Calculated properties

r2SCAN+rVV10 run on ZnMe2 adsorbed on bare monoclinic HfO2(-111), molecular adsorption, coverage 0.76 nm⁻² finished: surface deformation energy = 0.30 eV, energy cost of distorting the adsorbate from its free geometry to its adsorbed geometry = 0.58 eV, interaction energy between the distorted adsorbate and distorted surface = -2.15 eV, nonlocal dispersion contribution to the adsorption energy = -0.40 eV